DFT results

Ga1 In1 O4 Zn1 (P2/m, no. 10), native O interstitial next to an Al-on-Zn substitution (O_i–Al_Zn), ordered cation arrangement, net magnetization 1 μB (q = 0), 0 μB (q = -1) by r2SCAN + one-dimensional multiphonon theory with HSE06 coupling (remark: one charge is never the lowest (negative U); from an extrapolated curve; other routes probably dominate; such values missed their lab check badly, and real capture can be far faster) → hole capture cross section by direct multiphonon emission at 300 K for the defect in charge state -1 5e-15 cm²
m-HfO2, missing O atom next to an Al-on-Hf substitution (VO–AlHf), 3-fold Hf-coordinated O site, mean distance 2.08 Å, total magnetic moment 0 μB for q = +1 and 1 μB for q = 0 by DD-r2SCAN + one-dimensional multiphonon theory with HSE06 coupling (remark: such values missed their lab check badly, and real capture can be far faster) → electron trapping cross-section at 300 K, direct multiphonon mechanism, trap charge +1 before capture 2.8e-15 cm²
rutile GeO2, Pt-on-Ge substitution (PtGe), μ_tot(q = +1) = 1 μB, μ_tot(q = 0) = 0 μB by HSE06 + one-dimensional multiphonon theory (remark: such values missed their lab check badly, and real capture can be far faster) → hole capture cross section by direct multiphonon emission at 300 K for the defect in charge state 0 5.1e-15 cm², hole capture cross section by direct multiphonon emission at 150 K for the defect in charge state 0 7.5e-15 cm², hole capture cross section by direct multiphonon emission at 450 K for the defect in charge state 0 4e-15 cm², hole trapping coefficient at 300 K via direct multiphonon emission, trap charge state 0 prior to capture 5.3e-08 cm³/s, activation energy of the hole capture cross section near 300 K for charge state 0 -0.02 eV
w-AlN, missing N atom next to a Si-on-Al substitution (VN–SiAl), μ_tot(q = +1) = 1 μB, μ_tot(q = 0) = 0 μB by DD-r2SCAN + one-dimensional multiphonon theory with HSE06 coupling (remark: other routes probably dominate; depends on where the coupling is taken; such values missed their lab check badly, and real capture can be far faster) → electron trapping cross-section at 300 K, direct multiphonon mechanism, trap charge +1 before capture 1.1e-20 cm²
α-Al2O3, Nb-on-Al substitution (NbAl), μ_tot(q = 0) = 2 μB, μ_tot(q = -1) = 3 μB by HSE06 + one-dimensional multiphonon theory (remark: such values missed their lab check badly, and real capture can be far faster) → electron trapping cross-section at 300 K, direct multiphonon mechanism, trap charge 0 before capture 9.9e-17 cm², electron trapping cross-section at 150 K, direct multiphonon mechanism, trap charge 0 before capture 1.2e-16 cm², electron trapping cross-section at 450 K, direct multiphonon mechanism, trap charge 0 before capture 1.1e-16 cm², direct multiphonon electron capture coefficient at 300 K for the defect in charge state 0 1.9e-09 cm³/s, E_a of the electron capture cross section around 300 K, defect initially in charge state 0 0.00 eV
4H-SiC (P6_3mc, no. 186), vanadium-on-Si substitution next to a Cl-on-C substitution, on the quasi-cubic site of C and the quasi-cubic site of Si, net spin 1 μB at charge +3 and 2 μB at charge +2 by HISS + one-dimensional multiphonon theory with HSE06 coupling (remark: from an extrapolated curve; other routes probably dominate; the repulsion is overstated; such values missed their lab check badly, and real capture can be far faster) → hole capture cross section by direct multiphonon emission at 300 K for the defect in charge state +2 5.2e-22 cm²
A-La2O3, Bi-on-La substitution (BiLa), N↑ − N↓ equivalent to 0 μB at q = 0 and 1 μB at q = -1, higher-lying local minimum at q = 0 by DD-r2SCAN + one-dimensional multiphonon theory with HSE06 coupling (remark: one charge is never the lowest (negative U); from an extrapolated curve; other routes probably dominate; such values missed their lab check badly, and real capture can be far faster) → electron trapping cross-section at 300 K, direct multiphonon mechanism, trap charge 0 before capture 7e-17 cm²
zincite (ZnO), missing Zn atom next to a Cu-on-Zn substitution (VZn–CuZn), N↑ − N↓ equivalent to 2 μB at q = -1 and 1 μB at q = -2, higher-lying local minimum at q = -1 by r2SCAN + one-dimensional multiphonon theory with HSE06 coupling (remark: from an extrapolated curve; such values missed their lab check badly, and real capture can be far faster) → hole capture cross section by direct multiphonon emission at 300 K for the defect in charge state -2 4.8e-15 cm²
wurtzite GaN, missing N atom next to a Mg-on-Ga substitution (VN–MgGa), μ_tot(q = +2) = 0 μB, μ_tot(q = +1) = 1 μB by DD-r2SCAN + one-dimensional multiphonon theory with HSE06 coupling (remark: one charge is never the lowest (negative U); such values missed their lab check badly, and real capture can be far faster) → hole capture cross section by direct multiphonon emission at 300 K for the defect in charge state +1 1e-17 cm²
β-Si3N4, C-on-Si substitution (CSi), μ_tot(q = 0) = 0 μB, μ_tot(q = -1) = 1 μB by HSE06 + one-dimensional multiphonon theory (remark: one charge is never the lowest (negative U); the carrier changes its orbital on the way; from an extrapolated curve; such values missed their lab check badly, and real capture can be far faster) → electron trapping cross-section at 300 K, direct multiphonon mechanism, trap charge 0 before capture 8.8e-16 cm², electron trapping cross-section at 150 K, direct multiphonon mechanism, trap charge 0 before capture 6.7e-16 cm², electron trapping cross-section at 450 K, direct multiphonon mechanism, trap charge 0 before capture 1.3e-15 cm², direct multiphonon electron capture coefficient at 300 K for the defect in charge state 0 1.2e-08 cm³/s, E_a of the electron capture cross section around 300 K, defect initially in charge state 0 0.02 eV
cubic In2O3, Cd-on-In substitution (CdIn), 6-fold O-coordinated In site, mean distance 2.19 Å, total magnetic moment 2 μB for q = +1 and 1 μB for q = 0 by HSE06 + one-dimensional multiphonon theory (remark: the same atoms are lower as another defect; from an extrapolated curve; other routes probably dominate; such values missed their lab check badly, and real capture can be far faster) → electron trapping cross-section at 300 K, direct multiphonon mechanism, trap charge +1 before capture 7.2e-23 cm², electron trapping cross-section at 150 K, direct multiphonon mechanism, trap charge +1 before capture 4e-24 cm², electron trapping cross-section at 450 K, direct multiphonon mechanism, trap charge +1 before capture 1e-21 cm², direct multiphonon electron capture coefficient at 300 K for the defect in charge state +1 1.8e-15 cm³/s, E_a of the electron capture cross section around 300 K, defect initially in charge state +1 0.15 eV
Hf1 O4 Zr1 (Pc, no. 7), Cr-on-Hf substitution (CrHf), μ_tot(q = +1) = 1 μB, μ_tot(q = 0) = 2 μB by HSE06 + one-dimensional multiphonon theory (remark: the host also self-traps holes; such values missed their lab check badly, and real capture can be far faster) → hole capture cross section by direct multiphonon emission at 300 K for the defect in charge state 0 6.6e-16 cm², hole capture cross section by direct multiphonon emission at 150 K for the defect in charge state 0 1.1e-15 cm², hole capture cross section by direct multiphonon emission at 450 K for the defect in charge state 0 4.7e-16 cm², hole trapping coefficient at 300 K via direct multiphonon emission, trap charge state 0 prior to capture 4.8e-09 cm³/s, activation energy of the hole capture cross section near 300 K for charge state 0 -0.02 eV
anatase TiO2, Ni-on-Ti substitution (NiTi), μ_tot(q = +1) = 1 μB, μ_tot(q = 0) = 0 μB by HSE06 + one-dimensional multiphonon theory (remark: the same atoms are lower as another defect; a lower electronic state was found; the host also self-traps holes; from an extrapolated curve; such values missed their lab check badly, and real capture can be far faster) → hole capture cross section by direct multiphonon emission at 300 K for the defect in charge state 0 3e-15 cm², hole capture cross section by direct multiphonon emission at 150 K for the defect in charge state 0 3.8e-15 cm², hole capture cross section by direct multiphonon emission at 450 K for the defect in charge state 0 2.7e-15 cm², hole trapping coefficient at 300 K via direct multiphonon emission, trap charge state 0 prior to capture 2.9e-08 cm³/s, activation energy of the hole capture cross section near 300 K for charge state 0 -0.01 eV
h-BN (P63/mmc), C on N's site, net spin 0 μB at charge +1 and 1 μB at charge 0 by HSE06 + one-dimensional multiphonon theory (remark: such values missed their lab check badly, and real capture can be far faster) → hole capture cross section by direct multiphonon emission at 300 K for the defect in charge state 0 1.6e-15 cm², hole capture cross section by direct multiphonon emission at 150 K for the defect in charge state 0 2.4e-15 cm², hole capture cross section by direct multiphonon emission at 450 K for the defect in charge state 0 1.2e-15 cm², hole trapping coefficient at 300 K via direct multiphonon emission, trap charge state 0 prior to capture 1.2e-08 cm³/s, activation energy of the hole capture cross section near 300 K for charge state 0 -0.02 eV
zinc-blende GaAs (F-43m), interstitial Ta, net spin 3 μB at charge +2 and 2 μB at charge +1 by r2SCAN + one-dimensional multiphonon theory with HSE06 coupling (remark: from an extrapolated curve; other routes probably dominate; such values missed their lab check badly, and real capture can be far faster) → electron trapping cross-section at 300 K, direct multiphonon mechanism, trap charge +2 before capture 3.5e-15 cm²
β-Ga2O3 (C2/m, no. 12), missing O atom next to a Ca-on-Ga substitution (VO–CaGa), O site with 3 Ga neighbours at a mean 1.91 Å and Ga site with 6 O neighbours at a mean 2.00 Å, magnetic moment 1 μ_B at q = 0 and 0 μ_B at q = -1, metastable configuration at q = -1 by HSE06 + one-dimensional multiphonon theory (remark: one charge is never the lowest (negative U); the host also self-traps holes; other routes probably dominate; such values missed their lab check badly, and real capture can be far faster) → hole capture cross section by direct multiphonon emission at 300 K for the defect in charge state -1 1.2e-20 cm², hole capture cross section by direct multiphonon emission at 150 K for the defect in charge state -1 6.2e-22 cm², hole capture cross section by direct multiphonon emission at 450 K for the defect in charge state -1 1.6e-19 cm², hole trapping coefficient at 300 K via direct multiphonon emission, trap charge state -1 prior to capture 7.5e-14 cm³/s, activation energy of the hole capture cross section near 300 K for charge state -1 0.15 eV
monoclinic ZrO2 (P2_1/c, no. 14), Fe-on-Zr substitution (FeZr), μ_tot(q = +2) = 6 μB, μ_tot(q = +1) = 5 μB by HISS + one-dimensional multiphonon theory with HSE06 coupling (remark: the host also self-traps holes; such values missed their lab check badly, and real capture can be far faster) → hole capture cross section by direct multiphonon emission at 300 K for the defect in charge state +1 1.1e-17 cm²
alpha-quartz SiO2, native O interstitial next to a P-on-Si substitution (O_i–P_Si), N↑ − N↓ equivalent to 1 μB at q = 0 and 0 μB at q = -1, higher-lying local minimum at q = -1 by HSE06 + one-dimensional multiphonon theory (remark: depends on where the coupling is taken; such values missed their lab check badly, and real capture can be far faster) → electron trapping cross-section at 300 K, direct multiphonon mechanism, trap charge 0 before capture 5.3e-22 cm², electron trapping cross-section at 150 K, direct multiphonon mechanism, trap charge 0 before capture 7.3e-23 cm², electron trapping cross-section at 450 K, direct multiphonon mechanism, trap charge 0 before capture 4.6e-21 cm², direct multiphonon electron capture coefficient at 300 K for the defect in charge state 0 8.8e-15 cm³/s, E_a of the electron capture cross section around 300 K, defect initially in charge state 0 0.12 eV